Formula & Case & Theory & Remark & ¹⁷O QCC (C_Q) [MHz] \\
\hline
amorphous Ga-Zn oxide (Ga:Zn = 2:1) & O atom (bonded to 2 Ga and 1 Zn; 3.86 Å from the defect) at an O vacancy holding two H (charge 0; as two H on metals; the missing O was bonded to 3 Ga; nearest metals Ga at 1.8 Å, Ga at 2.1 Å, Ga at 2.2 Å, Zn at 3.4 Å and Ga at 3.5 Å) & LAK on r²SCAN geometries & such values missed their lab check; a learned potential made the glass & 4.77 \\